Calculated properties

## CsInF$_{4}$·2H$_{2}$O [C2/c]
r²SCAN results
hole effective mass at 17° from the normal to the bc plane: 4.5 m₀
m$_{h}$* along b: 15 m₀
hole effective mass at 17° from the c axis: 28 m₀

## Ba2RhO4 [I4/mmm]
r²SCAN results
bulk modulus: 119 GPa